Computed values

compound; space group; system; method; remark; result
F-Si(100) surface (2×1, 1 F on each dimer atom); -; etch step (*Si)2(*SiF)Si• + CH2F2(g) → (*Si)2(*SiF)SiF + CH2F(g) (the dangling bond taking F from CH2F2), 1.18 nm² cell; HSE06-D3(BJ)//r²SCAN+rVV10 with a ωB97M-V cluster correction; not checked against measurements; "binding energy of the reactant to the surface (negative if bound) -0.37 eV; E(separated products) − E(separated reactants) -0.51 eV; relative energy of the adsorbed product state (separated reactants = 0) -0.83 eV; desorption energy of the gas-phase product 0.32 eV"
aqueous cleavage of the Si-O bond of Si(OH)2-O in the ring Si(OH)2O(SiH2O)3 (a cluster model of SiO2) by acid hydrolysis with H3O⁺; -; 3 further explicit waters, etchant at 1 mol/L, associative path; LC-ωPBE-D3(BJ)/SMD//B3LYP-D4; "this method missed its lab check; the change with temperature is unreliable; probably too high, as the hydronium must stay beside the bond"; "log10 of the per-bond transition state theory rate in s⁻¹ at 80 °C in 1 M etchant -1.9; log10 of the per-bond transition state theory rate in s⁻¹ at 160 °C in 1 M etchant -1.2"
neutral Si atom interacting with a neutral K atom in vacuum; -; lowest electronic state found, classical scattering by the repulsive part of the potential, by centre-of-mass energy; scalar-relativistic ωB97M-V; not checked against measurements; "σMT(E = 100 eV) 3.40 Å²; σMT(E = 300 eV) 1.83 Å²; σMT(E = 1000 eV) 0.781 Å²; σMT(E = 3000 eV) 0.334 Å²"
CHCCHCC(a) → CHCCH(a) + C2(a) on the molybdenum (110) surface; -; -; optB88-vdW//rev-vdW-DF2; not checked against measurements; reaction energy at infinite separation of the adsorbed species -0.46 eV
N (interstitial) at the (110) RuAl // (0001) Ti coincidence interface; -; one solute atom per 1.26 nm², matched at 10:18 surface cells, rotated by 5.3°, Ti strained by -2.2% and -4.2%; RPBE; "the same calculation in r2SCAN missed its lab check; an idealized interface, with no sites tried inside the Ti; the conductor would break within itself first"; free-surface minus interface segregation energy per solute atom (Rice-Wang, negative = embrittling), with the solute on the Ti fracture surface -1.19 eV
monoclinic HfO2; -; nearest-neighbor V_O–F_O pair, charge -2, spin 1/2, on the O site with 4 Hf at a mean 2.20 Å and the O site with 3 Hf at a mean 2.08 Å, about C1 symmetry, nucleus: Hf with 6 O at 2.06 to 2.32 Å, with the most spin; DD-PBE0 on HSE06 geometries; -; N↑ − N↓ in the atom's Voronoi cell 0.220 electrons
amorphous In-Ga-Zn oxide (In:Ga:Zn = 2:1:2); -; O atom (bonded to 1 In and 3 Zn at 1.97 to 2.15 Å), defect-free, quenched sample 1; r²SCAN with semicore states; "such values missed their lab check; a learned potential made the glass; the sign means little, as η is near 1"; ¹⁷O QCC (C_Q) -2.19 MHz
adsorbate-free Ir (111) facet; -; Sn atom (bonded to 4 N, and to 2 Ir of the surface) of intact adsorbed Sn(NMe2)4, coverage 0.98 per nm²; PBEsol ΔSCF on r²SCAN+rVV10 geometries; "not checked against measurements; partly dissociated, with a bond stretched by over 18%; at best metastable, as a reacted form is lower"; core-level Sn 3d5/2 binding-energy shift (relative to Sn bonded to 4 N in gaseous Sn(NMe2)4, after adding the adsorbate-free surface's work function) -0.70 eV
the gas-phase reaction AsH2Ph → AsH2 + Ph; -; -; r²SCAN-D4//PBE0-D3(BJ); not checked against measurements; bond dissociation energy at 298 K (as an enthalpy) 280.9 kJ/mol
bare (110) face of tungsten; -; "reaction [C4H10O3P]H* + Hf(OtBu)4 → [C4H10O3P]Hf(OtBu)3* + tBuOH (Hf(OtBu)4 = tetrakis(tert-butoxo)hafnium) at a full inhibitor layer of butylphosphonic acid (bound by BuPO3H2 → PC4H10O3* + ½ H2; 5.4 per nm²), less one molecule per cell,, 1.48 nm² cell, gas at 10 Pa"; transition-state theory on r²SCAN+rVV10; "not checked against measurements; a higher saddle may lie on the way; a product has no bond to the surface, and might desorb; an inhibitor lifts off the surface, over an unknown barrier; an unconfirmed saddle; the reference layer relaxed to a lower form; with estimated vibrations"; common logarithm of the rate coefficient for the reverse process (per second) at 250 °C 3.4
amorphous InGaO_x (In/Ga = 1/1); -; O atom (bonded to 2 In and 1 Ga at 1.81 to 2.14 Å), defect-free, quenched sample 2; LAK on r²SCAN geometries; "such values missed their lab check; a learned potential made the glass"; ¹⁷O QCC (C_Q) 4.94 MHz
CH3N(CH)CH2CN(CH2)CH3 adsorbed on Co(0001); -; -; optB88-vdW//rev-vdW-DF2; the same calculation in rev-vdW-DF2 missed its lab check; formation energy relative to CH4(g), NH3(g) and H2(g) 6.48 eV
HCl-adsorbed a-Al2O3 (5.4 HCl/nm², initially bare surface); -; removal of one surface atom as AlCl3(g), 1.11 nm² cell; RPBE//r²SCAN+rVV10; "not checked against measurements; a rebuilt layer, which a real surface needn't reach; an upper bound; one patch of a glass that a learned potential made"; energy of removal at the most favourable site found, using surface ligands where any are needed 1.43 eV
gas-phase ion-pair formation e⁻ + HNsBu2 → NsBu2⁺ (rearranged) + H⁻ + e⁻; -; parent molecule: di-sec-butylamine; B2GP-PLYP-D3(BJ)//ωB97X-D3(BJ); not checked against measurements; Eth (thermochemical, 0 K) 7.81 eV
GaSb; -; N_i center; DD-RSH-CAM; "an unsure finite-size correction; a lower state may be missing; spin-orbit coupling matters here, and is left out; this method missed its lab check"; "transition level ε(0/-1) measured from the VBM 0.35 eV; transition level ε(0/-1) measured down from the CBM 0.66 eV"
zircon-type HfSiO4; -; N_O center, charge 0, spin 1/2, about Cs symmetry; PBEsol on HSE06 geometries; -; "spin population summed over all Hf atoms -0.01 electrons; spin population summed over all N atoms 0.78 electrons; spin population summed over all O atoms 0.21 electrons; spin population summed over all Si atoms 0.01 electrons"
Al(CH3)ClI adsorbed on Al3Sc(111) exposing both Al and Sc atoms; -; -; detailed balance with unit sticking on RPBE//rev-vdW-DF2; "the same calculation in rev-vdW-DF2 missed its lab check on binding energies; some starts fell apart, so it may be short-lived"; "log10 of the rate constant for desorption in s⁻¹ at 200 °C 6.7; log10 of the rate constant for desorption in s⁻¹ at 300 °C 8.5; log10 of the rate constant for desorption in s⁻¹ at 400 °C 9.8"
beta-Ga2O3; C2/m; interstitial N, charge 0, spin 1/2, about C1 symmetry; HSE06 hybrid DFT; -; "spin population summed over all Ga atoms 0.02 electrons; spin population summed over all N atoms 0.67 electrons; spin population summed over all O atoms 0.31 electrons"
second transition state in the aqueous cleavage of the Ga-As bond of GaCl2(H2O)-AsH2 (a cluster model of GaAs) by acid hydrolysis with H3O⁺; -; "3 further explicit waters, etchant at 1 mol/L, hydrolysis; at this point: Ga-As breaks"; B3LYP-D4/C-PCM; -; "internuclear distance of the scissile Ga–As bond to the leaving group 3.179 Å; absolute value of the imaginary frequency 68 1/cm"
Co substituting for Cu at the (112)[1-10] symmetric tilt grain boundary in θ-CuAl2; -; 1.21 solute atoms per nm²; r2SCAN meta-GGA; "may include another fault beside the boundary; a lower structure may exist"; "nearest-neighbor Co-Al distance (shortest) 2.38 Å; nearest-neighbor Co-Cu distance (shortest) 2.54 Å; solute-induced expansion normal to the boundary (relative to the clean boundary) -0.03 Å"
N vacancy near the interface of SiO2 on Si3N4; -; 5.0 Å into the amorphous Si3N4 from interface 2, at a site bonded to 3 Si; TASK; "one site in one model; a metastable level in HSE06; the same calculation in HSE06 missed its lab check"; +1/0 CTL referenced to the VBM of amorphous Si3N4 1.54 eV
the gas-phase dissociative electron attachment e⁻ + FeCpH(CO)2 → FeH(CO)2 + Cp⁻; -; -; PBE0-D3(BJ)//ωB97X-D3(BJ); "not checked against measurements; the double hybrid and the other functionals disagree; a ground state's spin is unsure"; Eth (thermochemical, 0 K) 2.18 eV
gaseous Mo(PF3)6; -; -; PBE0-D3(BJ); -; "molybdenum-phosphorus bond length (central atom to ligand atom) 2.347 Å; net atomic charge of the central Mo (IAO analysis) -0.68 e; Bader atomic charge at the Mo centre 0.59 e"
Hf0.5Zr0.5O2 with the monoclinic P21/c structure, Al acceptors on 6.25% of the cation sublattice, O-site vacancies (1.56%) providing charge compensation; -; clamped to the polar phase's (001) plane at +3% biaxial strain, in its own lowest orientation, one quasi-random Hf15Zr15Al2O63 cell; HSE06 on r²SCAN+rVV10 geometries; not checked against measurements; calculated bandgap (counting any defect levels) 5.4 eV